Simulation summary

crystal; space group; theory; remark; energy of mixing from BaCaAg2As2 and BaCaAg2P2 in the P-3m1 structure [meV/atom]
monoclinic Ba2Ca2Ag4As3P; #8; HSE06; doubtful: it includes the strain energy of another functional's geometry; 2.185